Relaxed structures from a DFT study of an adatom of Ti on free-standing monolayer WSe2 (2H) under 2% biaxial compression

They can include metastable forms and reference structures, such as a clean host or a free molecule. Learned potentials proposed many of the starting structures, and made any amorphous part.

A slab (Se72TiW36, charge -2, net moment 6 μB), relaxed in r2SCAN+rVV10:
109
Lattice="19.3992 0 0 -9.6996 16.8002 0 0 0 19" pbc="T T F"
Se 0.001 1.84 7.025
Se 3.227 1.863 6.985
Se 6.459 1.868 6.972
Se 9.7 1.866 6.966
Se 12.941 1.868 6.972
Se 16.173 1.863 6.985
Se -1.612 4.645 6.987
Se 1.613 4.645 6.987
Se 4.848 4.658 6.971
Se 8.08 4.664 6.959
Se 11.32 4.664 6.958
Se 14.553 4.658 6.971
Se -3.231 7.465 6.964
Se 0.001 7.456 6.975
Se 3.232 7.465 6.965
Se 6.467 7.466 6.966
Se 9.7 7.469 6.958
Se 12.934 7.466 6.966
Se -4.85 10.269 6.965
Se -1.618 10.266 6.964
Se 1.62 10.266 6.964
Se 4.852 10.269 6.965
Se 8.089 10.272 6.971
Se 11.312 10.272 6.971
Se -6.481 13.081 6.984
Se -3.242 13.072 6.975
Se 0.001 13.069 6.964
Se 3.243 13.072 6.975
Se 6.483 13.081 6.984
Se 9.701 13.073 6.984
Se -8.108 15.88 7.029
Se -4.87 15.873 6.985
Se -1.619 15.866 6.966
Se 1.62 15.867 6.966
Se 4.871 15.873 6.984
Se 8.11 15.881 7.03
W 0.002 0.007 8.749
W 3.233 0.017 8.693
W 6.468 0 8.663
W 9.7 -0.001 8.655
W 12.934 -0.001 8.663
W 16.166 0.018 8.693
W 1.63 2.789 8.693
W 4.849 2.799 8.671
W 8.084 2.804 8.654
W 11.316 2.804 8.654
W 14.551 2.799 8.671
W 17.77 2.788 8.693
W -3.235 5.602 8.662
W 0.001 5.591 8.674
W 3.236 5.602 8.663
W 6.47 5.598 8.654
W 9.7 5.6 8.65
W 12.93 5.598 8.654
W -4.848 8.4 8.654
W -1.617 8.401 8.657
W 1.619 8.401 8.657
W 4.85 8.4 8.654
W 8.087 8.396 8.654
W 11.314 8.396 8.654
W -6.464 11.199 8.662
W -3.233 11.198 8.657
W 0.001 11.2 8.655
W 3.235 11.198 8.657
W 6.466 11.2 8.662
W 9.701 11.2 8.67
W -4.857 14.005 8.674
W -1.614 14 8.658
W 1.615 14 8.658
W 4.859 14.005 8.674
W 8.1 13.989 8.692
W 11.301 13.989 8.692
Se 9.7 1.868 10.342
Se 8.084 4.667 10.346
Se 11.316 4.667 10.346
Se 0.001 7.471 10.349
Se 6.469 7.465 10.341
Se 9.7 7.465 10.346
Se 12.932 7.465 10.341
Se -1.617 10.266 10.349
Se 1.618 10.267 10.349
Se -3.229 13.064 10.349
Se 0.001 13.067 10.349
Se 3.231 13.065 10.349
Se 3.247 1.874 10.394
Se 6.475 1.871 10.354
Se 12.926 1.871 10.353
Se 16.153 1.874 10.394
Se -1.624 4.678 10.368
Se 1.625 4.678 10.368
Se 4.858 4.671 10.354
Se 14.542 4.671 10.354
Se -3.234 7.473 10.351
Se 3.236 7.473 10.351
Se -4.845 10.261 10.35
Se 4.847 10.262 10.35
Se 8.084 10.257 10.353
Se 11.317 10.257 10.353
Se 9.701 13.05 10.393
Se -6.459 13.055 10.369
Se 6.461 13.055 10.37
Se -4.836 15.867 10.37
Se -1.61 15.865 10.35
Se 1.612 15.865 10.35
Se 4.838 15.867 10.37
Se 0 1.963 10.467
Se -8.004 15.82 10.458
Se 8.007 15.821 10.455
Ti 0.001 0 12.042

A slab (Se72TiW36, charge -2, net moment 4 μB), relaxed in r2SCAN+rVV10:
109
Lattice="19.3992 0 0 -9.6996 16.8002 0 0 0 19" pbc="T T F"
Se -0.003 1.865 6.731
Se 3.22 1.871 6.788
Se 6.46 1.867 6.789
Se 9.695 1.864 6.786
Se 12.933 1.866 6.787
Se 16.169 1.864 6.772
Se -1.615 4.661 6.779
Se 1.614 4.655 6.788
Se 4.851 4.668 6.781
Se 8.079 4.671 6.782
Se 11.311 4.67 6.787
Se 14.54 4.662 6.784
Se -3.237 7.462 6.793
Se -0.003 7.459 6.787
Se 3.23 7.462 6.788
Se 6.467 7.462 6.782
Se 9.695 7.465 6.767
Se 12.925 7.464 6.785
Se -4.85 10.268 6.781
Se -1.621 10.27 6.782
Se 1.611 10.27 6.788
Se 4.845 10.265 6.786
Se 8.083 10.261 6.787
Se 11.31 10.262 6.785
Se -6.472 13.067 6.792
Se -3.233 13.062 6.782
Se -0.004 13.065 6.767
Se 3.228 13.065 6.787
Se 6.466 13.069 6.788
Se 9.691 13.062 6.783
Se -8.088 15.872 6.778
Se -4.859 15.868 6.787
Se -1.617 15.861 6.788
Se 1.613 15.864 6.787
Se 4.847 15.866 6.765
Se 8.082 15.872 6.772
W -0.003 0.039 8.461
W 3.223 0.003 8.475
W 9.697 -0.001 8.476
W -1.585 2.779 8.461
W 1.578 2.778 8.475
W 4.846 2.811 8.476
W 8.083 2.804 8.476
W 11.309 2.798 8.476
W 14.549 2.802 8.474
W -0.003 5.59 8.475
W 3.241 5.593 8.477
W 6.464 5.599 8.476
W 9.692 5.618 8.476
W 12.929 5.6 8.476
W 16.158 5.583 8.474
W -1.614 8.403 8.476
W 1.609 8.397 8.476
W 4.851 8.399 8.476
W 8.094 8.386 8.475
W 11.298 8.389 8.475
W 14.542 8.408 8.476
W -6.463 11.192 8.476
W -3.236 11.199 8.476
W -0.008 11.217 8.476
W 3.231 11.199 8.476
W 6.46 11.194 8.475
W 9.698 11.197 8.476
W -4.847 14.001 8.476
W -1.606 13.986 8.476
W 1.598 13.99 8.475
W 4.848 14.018 8.474
W 8.086 14 8.474
W 11.298 14.002 8.474
W -3.24 16.795 8.476
W 3.248 16.793 8.474
W 6.454 16.794 8.46
Se 16.189 1.849 10.172
Se -0.028 1.851 10.216
Se 3.222 1.868 10.167
Se 6.461 1.867 10.163
Se 9.696 1.864 10.166
Se 12.932 1.863 10.165
Se -1.616 4.652 10.166
Se 1.612 4.658 10.167
Se 4.851 4.668 10.172
Se 8.079 4.671 10.17
Se 11.31 4.67 10.164
Se 14.541 4.664 10.169
Se -3.236 7.461 10.158
Se -0.004 7.458 10.164
Se 3.23 7.463 10.164
Se 6.468 7.462 10.17
Se 9.695 7.465 10.185
Se 12.925 7.464 10.167
Se -4.85 10.268 10.171
Se -1.621 10.27 10.171
Se 1.611 10.27 10.164
Se 4.845 10.265 10.165
Se 8.083 10.261 10.164
Se 11.31 10.262 10.166
Se -6.473 13.068 10.159
Se -3.233 13.062 10.171
Se -0.003 13.065 10.185
Se 3.229 13.067 10.164
Se 6.463 13.069 10.163
Se 9.693 13.061 10.169
Se -8.095 15.875 10.167
Se -4.86 15.868 10.164
Se -1.617 15.861 10.164
Se 1.615 15.864 10.163
Se 4.855 15.871 10.179
Se 8.079 15.896 10.172
Ti 17.722 0.899 12.269

A slab (Se72TiW36, charge -2, net moment 4 μB), relaxed in HSE06:
109
Lattice="19.3288 0 0 -9.6644 16.7392 0 0 0 19" pbc="T T F"
Se 8.055 4.65 6.947
Se 11.274 4.65 6.948
Se 9.665 7.438 6.948
Se 0 1.826 7.017
Se 3.213 1.855 6.969
Se 6.434 1.864 6.968
Se 9.665 1.862 6.952
Se 12.895 1.863 6.967
Se 16.118 1.853 6.969
Se -1.606 4.622 6.987
Se 1.608 4.62 6.989
Se 4.832 4.64 6.968
Se 14.498 4.641 6.967
Se -3.219 7.436 6.961
Se 0.001 7.428 6.963
Se 3.22 7.436 6.962
Se 6.445 7.438 6.953
Se 12.885 7.439 6.952
Se -4.833 10.233 6.961
Se -1.609 10.23 6.953
Se 1.61 10.23 6.955
Se 4.835 10.233 6.962
Se 8.062 10.235 6.968
Se 11.268 10.235 6.968
Se -6.464 13.035 6.986
Se -3.23 13.025 6.963
Se 0 13.018 6.954
Se 3.232 13.025 6.963
Se 6.466 13.037 6.988
Se 9.665 13.03 6.97
Se -8.085 15.826 7.023
Se -4.858 15.821 6.987
Se -1.614 15.809 6.961
Se 1.615 15.809 6.961
Se 4.858 15.82 6.986
Se 8.085 15.826 7.018
W 9.665 0.002 8.642
W 8.06 2.799 8.642
W 11.27 2.797 8.642
W 6.455 5.58 8.642
W 9.664 5.58 8.638
W 12.876 5.581 8.642
W -1.606 8.375 8.646
W 1.608 8.373 8.646
W 4.835 8.368 8.642
W 8.059 8.36 8.642
W 11.272 8.359 8.642
W 14.495 8.369 8.642
W -3.214 11.159 8.646
W 0 11.16 8.643
W 3.217 11.161 8.646
W -1.608 13.944 8.646
W 1.609 13.943 8.645
W 3.213 0.035 8.684
W 6.447 0.002 8.651
W 12.884 0.003 8.651
W 16.12 0.029 8.683
W 1.634 2.761 8.685
W 4.824 2.786 8.661
W 14.505 2.785 8.659
W 17.698 2.765 8.683
W 0 5.574 8.663
W 3.227 5.581 8.652
W 16.104 5.58 8.651
W 6.446 11.155 8.652
W 9.665 11.168 8.661
W 12.886 11.156 8.652
W 8.088 13.944 8.685
W 11.245 13.938 8.684
W -4.837 13.952 8.663
W 4.838 13.953 8.663
W -0.004 0.005 8.752
Se 6.452 1.866 10.334
Se 9.665 1.863 10.331
Se 12.878 1.866 10.334
Se -1.621 4.657 10.346
Se 1.621 4.656 10.346
Se 4.843 4.654 10.335
Se 8.06 4.653 10.333
Se 11.27 4.653 10.331
Se 14.487 4.654 10.334
Se -3.222 7.445 10.33
Se 0.001 7.444 10.338
Se 3.224 7.445 10.331
Se 6.447 7.437 10.331
Se 9.665 7.433 10.332
Se 12.884 7.438 10.331
Se -4.827 10.225 10.33
Se -1.607 10.231 10.336
Se 1.608 10.231 10.334
Se 4.829 10.225 10.33
Se 8.056 10.218 10.335
Se 11.274 10.218 10.335
Se -6.439 13.006 10.348
Se -3.216 13.017 10.338
Se 0 13.016 10.335
Se 3.218 13.017 10.338
Se 6.442 13.007 10.347
Se -4.82 15.814 10.347
Se -1.604 15.807 10.331
Se 1.605 15.807 10.33
Se 4.821 15.814 10.347
Se 3.235 1.867 10.401
Se 16.096 1.866 10.397
Se 9.666 13.005 10.398
Se -0.003 1.951 10.459
Se -7.975 15.762 10.454
Se 7.978 15.767 10.455
Ti -9.655 16.737 12.053

A slab (Se72TiW36), relaxed in r2SCAN+rVV10:
109
Lattice="19.3992 0 0 -9.6996 16.8002 0 0 0 19" pbc="T T F"
Se -8.11 15.851 6.604
Se 3.225 1.826 6.739
Se -0.013 1.905 6.692
Se -6.439 13.036 6.692
Se 9.696 13.059 6.737
Se -4.889 15.88 6.739
Se 8.075 15.867 6.737
Se 6.458 1.861 6.764
Se 9.693 1.865 6.783
Se 12.926 1.868 6.785
Se 16.155 1.87 6.765
Se -1.624 4.677 6.767
Se 1.62 4.679 6.751
Se 4.846 4.658 6.764
Se 8.078 4.661 6.783
Se 11.31 4.663 6.788
Se 14.544 4.669 6.782
Se -3.233 7.466 6.779
Se 0.004 7.474 6.771
Se 3.24 7.473 6.775
Se 6.469 7.462 6.784
Se 9.698 7.46 6.785
Se 12.932 7.46 6.782
Se -4.844 10.255 6.767
Se -1.608 10.266 6.771
Se 1.627 10.272 6.779
Se 4.861 10.271 6.784
Se 8.095 10.264 6.781
Se 11.315 10.255 6.765
Se -3.22 13.063 6.751
Se 0.009 13.069 6.775
Se 3.243 13.074 6.784
Se 6.475 13.072 6.773
Se -1.625 15.867 6.764
Se 1.614 15.871 6.784
Se 4.854 15.878 6.782
W 0.067 0.037 8.339
W -8.016 14.039 8.338
W -1.606 2.792 8.44
W 1.601 2.782 8.413
W 4.825 2.777 8.439
W -6.468 11.213 8.439
W -4.873 13.995 8.413
W 8.103 14.012 8.433
W -6.603 16.72 8.393
W -3.265 16.79 8.439
W 12.933 0.002 8.474
W 16.183 0.019 8.452
W 8.067 2.79 8.466
W 11.309 2.796 8.476
W 14.549 2.802 8.469
W -3.232 5.599 8.467
W 0.003 5.6 8.45
W 3.233 5.595 8.453
W 6.456 5.588 8.468
W 9.693 5.595 8.476
W 12.929 5.598 8.474
W -4.849 8.401 8.467
W -1.613 8.402 8.463
W 1.621 8.402 8.463
W 4.855 8.401 8.47
W 8.085 8.399 8.474
W 11.318 8.398 8.469
W -3.232 11.202 8.45
W 0.004 11.203 8.463
W 3.243 11.205 8.47
W 6.484 11.211 8.469
W 9.725 11.204 8.452
W -1.621 14.002 8.452
W 1.62 14.004 8.47
W 4.868 14.009 8.47
W -0.015 16.796 8.468
Se 0.042 1.824 10.114
Se 3.173 1.778 10.095
Se 6.429 1.845 10.139
Se 16.182 1.879 10.146
Se 1.618 4.639 10.125
Se 4.828 4.633 10.144
Se -1.602 4.651 10.141
Se 0.005 7.46 10.148
Se -4.856 10.286 10.141
Se -1.619 10.273 10.148
Se 11.335 10.274 10.146
Se -6.482 13.124 10.114
Se -3.256 13.082 10.125
Se 6.498 13.084 10.149
Se 9.739 13.101 10.145
Se -4.956 15.858 10.095
Se -1.656 15.864 10.144
Se 8.134 15.882 10.146
Se 9.682 1.86 10.159
Se 12.933 1.868 10.162
Se 8.069 4.654 10.159
Se 11.311 4.663 10.165
Se 14.553 4.667 10.16
Se -3.229 7.469 10.154
Se 3.234 7.457 10.15
Se 6.464 7.457 10.158
Se 9.701 7.466 10.162
Se 12.935 7.468 10.16
Se 1.62 10.269 10.154
Se 4.863 10.272 10.157
Se 8.104 10.277 10.152
Se -0.007 13.071 10.15
Se 3.244 13.075 10.157
Se 1.608 15.869 10.158
Se 4.869 15.879 10.152
Ti -8.727 15.493 10.516
Se -7.666 16.109 12.396

A slab (Se72TiW36), relaxed in HSE06:
109
Lattice="19.3288 0 0 -9.6644 16.7392 0 0 0 19" pbc="T T F"
Se -8.08 15.794 6.599
Se 3.213 1.817 6.723
Se -0.012 1.897 6.676
Se 6.433 1.854 6.746
Se 16.096 1.864 6.745
Se 4.829 4.639 6.746
Se -1.618 4.661 6.744
Se 1.615 4.662 6.73
Se 0.005 7.447 6.748
Se -4.826 10.218 6.745
Se -1.601 10.229 6.748
Se 11.274 10.217 6.745
Se -6.416 12.989 6.676
Se -3.208 13.016 6.73
Se 9.664 13.012 6.72
Se -4.872 15.823 6.722
Se -1.62 15.811 6.746
Se 8.047 15.812 6.719
Se 9.657 1.858 6.763
Se 12.879 1.861 6.764
Se 8.049 4.643 6.763
Se 11.269 4.645 6.766
Se 14.491 4.652 6.759
Se -3.221 7.44 6.755
Se 3.23 7.446 6.754
Se 6.446 7.435 6.764
Se 9.662 7.433 6.764
Se 12.885 7.433 6.759
Se 1.623 10.236 6.757
Se 4.846 10.235 6.763
Se 8.068 10.228 6.762
Se 0.01 13.023 6.754
Se 3.233 13.028 6.763
Se 6.455 13.026 6.755
Se 1.609 15.814 6.764
Se 4.839 15.821 6.763
W 0.062 0.039 8.325
W -7.986 13.983 8.324
W 12.887 0.003 8.45
W 16.125 0.021 8.43
W -1.603 2.785 8.416
W 1.594 2.775 8.391
W 4.808 2.766 8.419
W 8.038 2.78 8.443
W 14.496 2.792 8.444
W -3.22 5.58 8.44
W 0.003 5.58 8.424
W 3.222 5.575 8.428
W 6.433 5.568 8.444
W 12.883 5.577 8.448
W -4.831 8.37 8.44
W -1.606 8.372 8.436
W 1.616 8.372 8.437
W 4.838 8.371 8.445
W 8.057 8.368 8.449
W 11.278 8.367 8.444
W -6.443 11.169 8.416
W -3.219 11.161 8.424
W 0.005 11.162 8.437
W 3.233 11.165 8.445
W 6.461 11.171 8.446
W 9.692 11.163 8.43
W -4.853 13.942 8.391
W -1.614 13.951 8.428
W 1.615 13.953 8.445
W 4.851 13.958 8.446
W 8.078 13.963 8.413
W -6.573 16.662 8.374
W -3.254 16.729 8.419
W -0.015 16.736 8.444
W 11.268 2.786 8.451
W 9.658 5.574 8.451
Se 0.037 1.826 10.089
Se 3.158 1.775 10.071
Se 6.407 1.839 10.115
Se 9.648 1.853 10.132
Se 12.886 1.862 10.134
Se 16.122 1.875 10.119
Se -1.597 4.638 10.112
Se 1.611 4.625 10.098
Se 4.811 4.618 10.117
Se 8.04 4.638 10.132
Se 11.271 4.647 10.136
Se 14.5 4.652 10.13
Se -3.216 7.442 10.124
Se 0.005 7.434 10.118
Se 3.222 7.431 10.122
Se 6.441 7.431 10.131
Se 9.667 7.438 10.134
Se 12.89 7.441 10.13
Se -4.835 10.246 10.112
Se -1.612 10.235 10.118
Se 1.615 10.232 10.125
Se 4.845 10.235 10.129
Se 8.075 10.239 10.124
Se 11.296 10.234 10.119
Se -3.242 13.032 10.097
Se -0.006 13.023 10.121
Se 3.233 13.027 10.129
Se 6.475 13.037 10.121
Se -6.453 13.068 10.089
Se 9.704 13.051 10.121
Se -4.936 15.795 10.072
Se -1.649 15.806 10.117
Se 1.603 15.811 10.131
Se 4.851 15.822 10.124
Se 8.102 15.826 10.122
Ti -8.686 15.442 10.511
Se -7.661 16.044 12.401

A slab (Se72TiW36, charge +2, net moment 2 μB), relaxed in HSE06:
109
Lattice="19.3288 0 0 -9.6644 16.7392 0 0 0 19" pbc="T T F"
Se 3.221 1.859 7.018
Se 6.44 1.862 6.995
Se 9.665 1.861 6.982
Se 12.89 1.862 6.995
Se 16.109 1.859 7.018
Se -1.613 4.638 7.013
Se 1.614 4.638 7.013
Se 4.833 4.645 6.995
Se 8.054 4.649 6.98
Se 11.276 4.649 6.98
Se 14.497 4.645 6.995
Se -3.222 7.436 6.986
Se 0 7.429 6.993
Se 3.223 7.436 6.986
Se 6.445 7.438 6.982
Se 9.665 7.44 6.98
Se 12.885 7.438 6.982
Se -4.835 10.23 6.986
Se -1.612 10.228 6.983
Se 1.613 10.228 6.983
Se 4.836 10.23 6.986
Se 8.058 10.232 6.995
Se 11.272 10.232 6.995
Se -6.453 13.023 7.013
Se -3.23 13.024 6.993
Se 0 13.021 6.983
Se 3.231 13.024 6.993
Se 6.454 13.023 7.013
Se 9.665 13.021 7.018
Se -4.84 15.817 7.013
Se -1.613 15.812 6.986
Se 1.614 15.812 6.986
Se 4.841 15.817 7.013
Se 0 1.851 7.066
Se -8.06 15.813 7.066
Se 8.061 15.813 7.066
W 3.243 0.02 8.723
W 6.452 0.003 8.685
W 9.665 0.002 8.671
W 12.878 0.003 8.685
W 16.087 0.02 8.723
W 1.639 2.798 8.723
W 4.839 2.793 8.696
W 8.058 2.793 8.672
W 11.272 2.793 8.672
W 14.49 2.793 8.696
W 17.691 2.798 8.723
W 0 5.576 8.695
W 3.229 5.585 8.685
W 6.448 5.581 8.672
W 9.665 5.579 8.667
W 12.882 5.581 8.672
W 16.101 5.585 8.685
W -1.612 8.369 8.673
W 1.613 8.369 8.673
W 4.835 8.368 8.671
W 8.056 8.365 8.672
W 11.274 8.365 8.672
W 14.495 8.368 8.671
W -3.222 11.158 8.673
W 0 11.159 8.668
W 3.223 11.158 8.673
W 6.442 11.15 8.685
W 9.665 11.152 8.696
W 12.887 11.15 8.685
W 8.061 13.921 8.723
W 11.269 13.921 8.723
W -4.834 13.951 8.695
W -1.61 13.951 8.673
W 1.611 13.951 8.673
W 4.835 13.951 8.695
W 0 0 8.756
Se 0 1.94 10.403
Se 3.256 1.879 10.41
Se 6.464 1.865 10.371
Se 9.665 1.862 10.359
Se 12.866 1.865 10.371
Se 16.074 1.879 10.41
Se -1.626 4.685 10.387
Se 1.627 4.685 10.387
Se 4.847 4.665 10.371
Se 8.06 4.653 10.358
Se 11.27 4.653 10.358
Se 14.482 4.665 10.371
Se 6.445 7.438 10.359
Se 9.665 7.433 10.358
Se 12.885 7.438 10.359
Se -3.225 7.451 10.363
Se 0.001 7.452 10.365
Se 3.226 7.451 10.363
Se -4.824 10.22 10.363
Se -1.608 10.231 10.357
Se 1.609 10.231 10.357
Se 4.825 10.22 10.363
Se 8.048 10.209 10.371
Se 11.281 10.209 10.371
Se -6.419 12.987 10.387
Se -3.21 13.013 10.365
Se 0 13.016 10.357
Se 3.211 13.013 10.365
Se 6.42 12.987 10.387
Se 9.665 12.98 10.41
Se -7.984 15.769 10.403
Se -4.793 15.805 10.387
Se -1.598 15.807 10.363
Se 1.599 15.807 10.363
Se 4.794 15.805 10.387
Se 7.985 15.769 10.403
Ti 0 0 12.02

A slab (Se72TiW36, charge +1, net moment 3 μB), relaxed in HSE06:
109
Lattice="19.3288 0 0 -9.6644 16.7392 0 0 0 19" pbc="T T F"
Se 0.001 1.861 6.927
Se 3.225 1.861 6.907
Se 6.443 1.861 6.904
Se 9.665 1.86 6.899
Se 12.888 1.861 6.904
Se 16.106 1.861 6.907
Se -1.612 4.647 6.909
Se 1.613 4.647 6.91
Se 4.834 4.648 6.904
Se 8.055 4.649 6.898
Se 11.276 4.649 6.898
Se 14.497 4.648 6.904
Se -3.221 7.439 6.9
Se 0.001 7.435 6.904
Se 3.223 7.439 6.9
Se 6.445 7.439 6.899
Se 9.665 7.439 6.898
Se 12.886 7.439 6.899
Se -4.832 10.229 6.9
Se -1.61 10.229 6.899
Se 1.612 10.229 6.899
Se 4.834 10.229 6.9
Se 8.056 10.229 6.904
Se 11.274 10.229 6.904
Se -6.444 13.018 6.91
Se -3.224 13.021 6.904
Se 0.001 13.019 6.899
Se 3.226 13.021 6.903
Se 6.446 13.018 6.909
Se 9.666 13.016 6.907
Se -8.051 15.808 6.927
Se -4.832 15.811 6.91
Se -1.61 15.81 6.9
Se 1.612 15.81 6.9
Se 4.834 15.811 6.909
Se 8.053 15.808 6.927
W 0.001 -0.001 8.6
W 3.233 0.014 8.602
W 6.448 0.001 8.59
W 9.665 0.001 8.586
W 12.882 0.001 8.59
W 16.098 0.013 8.601
W 1.629 2.791 8.602
W 4.835 2.79 8.596
W 8.056 2.791 8.586
W 11.274 2.791 8.586
W 14.496 2.79 8.595
W 17.702 2.791 8.602
W -3.224 5.582 8.59
W 0.001 5.577 8.595
W 3.226 5.582 8.59
W 6.446 5.58 8.586
W 9.665 5.579 8.585
W 12.884 5.58 8.586
W -4.832 8.369 8.586
W -1.611 8.369 8.587
W 1.613 8.369 8.587
W 4.834 8.368 8.586
W 8.056 8.367 8.586
W 11.275 8.367 8.586
W -6.441 11.154 8.59
W -3.221 11.158 8.587
W 0.001 11.159 8.585
W 3.223 11.158 8.586
W 6.443 11.154 8.59
W 9.665 11.157 8.595
W -4.833 13.95 8.595
W -1.609 13.95 8.587
W 1.611 13.95 8.586
W 4.835 13.95 8.594
W 8.061 13.933 8.602
W 11.269 13.933 8.602
Se 0.001 1.891 10.282
Se 3.234 1.866 10.292
Se 6.452 1.861 10.276
Se 9.665 1.86 10.272
Se 12.878 1.861 10.276
Se 16.096 1.866 10.292
Se -1.618 4.663 10.281
Se 1.62 4.663 10.281
Se 4.839 4.656 10.276
Se 8.057 4.651 10.272
Se 11.274 4.651 10.272
Se 14.492 4.655 10.276
Se -3.222 7.444 10.274
Se 0.001 7.444 10.274
Se 3.224 7.444 10.274
Se 6.445 7.439 10.272
Se 9.665 7.436 10.272
Se 12.886 7.439 10.272
Se -4.828 10.225 10.274
Se -1.609 10.23 10.272
Se 1.611 10.23 10.272
Se 4.83 10.225 10.274
Se 8.052 10.221 10.276
Se 11.278 10.221 10.276
Se -6.434 13.005 10.281
Se -3.217 13.017 10.274
Se 0.001 13.018 10.272
Se 3.219 13.017 10.274
Se 6.436 13.005 10.28
Se 9.665 13.005 10.292
Se -8.025 15.793 10.283
Se -4.816 15.809 10.281
Se -1.605 15.808 10.274
Se 1.607 15.808 10.274
Se 4.817 15.809 10.28
Se 8.026 15.793 10.282
Ti 19.327 0 12.102

A slab (Se72TiW36, net moment 4 μB), relaxed in HSE06:
109
Lattice="19.3288 0 0 -9.6644 16.7392 0 0 0 19" pbc="T T F"
Se 9.665 1.86 6.848
Se 8.054 4.65 6.847
Se 11.275 4.65 6.847
Se 6.443 7.44 6.848
Se 9.665 7.44 6.847
Se 12.886 7.44 6.848
Se 0 1.85 6.867
Se 3.222 1.86 6.853
Se 6.442 1.861 6.851
Se 12.888 1.861 6.851
Se 16.108 1.86 6.853
Se -1.611 4.643 6.859
Se 1.611 4.642 6.859
Se 4.833 4.648 6.852
Se 14.497 4.648 6.852
Se -3.221 7.438 6.851
Se 0 7.434 6.853
Se 3.221 7.438 6.85
Se -4.833 10.231 6.851
Se -1.611 10.229 6.851
Se 1.611 10.229 6.851
Se 4.833 10.231 6.851
Se 8.056 10.231 6.851
Se 11.274 10.231 6.851
Se -6.449 13.023 6.859
Se -3.225 13.022 6.853
Se 0 13.02 6.851
Se 3.226 13.022 6.853
Se 6.45 13.023 6.859
Se 9.665 13.02 6.853
Se -8.062 15.814 6.866
Se -4.838 15.813 6.859
Se -1.612 15.809 6.85
Se 1.612 15.809 6.851
Se 4.839 15.813 6.859
Se 8.062 15.814 6.866
W 3.22 0.014 8.547
W 6.446 0.003 8.538
W 9.665 0.001 8.535
W 12.884 0.003 8.538
W 16.11 0.013 8.547
W 1.622 2.781 8.547
W 4.834 2.791 8.54
W 8.055 2.792 8.534
W 11.274 2.792 8.534
W 14.495 2.791 8.54
W 17.708 2.781 8.547
W 0 5.576 8.543
W 3.226 5.581 8.538
W 6.446 5.58 8.534
W 9.665 5.58 8.532
W 12.884 5.58 8.534
W 16.104 5.581 8.538
W -4.832 8.369 8.535
W -1.61 8.369 8.537
W 1.611 8.369 8.537
W 4.833 8.369 8.535
W 8.055 8.368 8.534
W 11.275 8.368 8.534
W -3.222 11.16 8.537
W 0 11.159 8.536
W 3.222 11.16 8.537
W 6.445 11.156 8.538
W 9.665 11.158 8.54
W 12.885 11.156 8.538
W -1.611 13.95 8.537
W 1.612 13.95 8.537
W 8.067 13.945 8.547
W 11.263 13.945 8.547
W -4.835 13.951 8.543
W 4.836 13.951 8.543
W 0 0 8.558
Se 3.231 1.865 10.243
Se 6.448 1.863 10.223
Se 9.665 1.861 10.22
Se 12.882 1.863 10.223
Se 16.099 1.865 10.243
Se -1.616 4.654 10.226
Se 1.617 4.654 10.226
Se 4.838 4.652 10.223
Se 8.056 4.651 10.22
Se 11.274 4.651 10.22
Se 14.492 4.652 10.223
Se -3.223 7.441 10.222
Se 0 7.44 10.223
Se 3.223 7.441 10.222
Se 6.445 7.439 10.22
Se 9.665 7.438 10.22
Se 12.885 7.439 10.22
Se -4.831 10.228 10.222
Se -1.61 10.23 10.222
Se 1.611 10.23 10.222
Se 4.832 10.228 10.222
Se 8.055 10.224 10.223
Se 11.275 10.224 10.223
Se -6.442 13.012 10.226
Se -3.22 13.019 10.223
Se 0 13.019 10.222
Se 3.221 13.019 10.224
Se 6.442 13.012 10.226
Se 9.665 13.01 10.243
Se -4.825 15.812 10.226
Se -1.608 15.81 10.222
Se 1.609 15.81 10.222
Se 4.826 15.812 10.226
Se 0 1.878 10.254
Se -8.038 15.801 10.255
Se 8.039 15.801 10.255
Ti 0.001 0 12.153
